DFT results

Task: estimate the PET-MAD-S 1.6 (machine-learned potential) result for InGaAl3P5 (R3m).
Answer: G_H 43.46 GPa, polycrystalline Young's modulus (Hill) 109.5 GPa, C11 141.1 GPa, C12 47.23 GPa, C13 37.71 GPa and C33 158.3 GPa

Q: What does MACE-MPA-0 (machine-learned potential) give for Nb2CuAg3 (P-6m2)?
A: The G_H is 40.33 GPa, the polycrystalline Young's modulus (Hill) is 109.5 GPa, the maximum phonon frequency at Γ (simulation cell) is 203.4 cm-1, the ΔH_mix relative to NbCu₂ (P6/mmm) and NbAg₂ (P6/mmm) is 37.75 meV per atom, the Voigt-Reuss-Hill Poisson ratio ν_VRH is 0.357 and the v_L (polycrystal) is 4.357 km s⁻¹.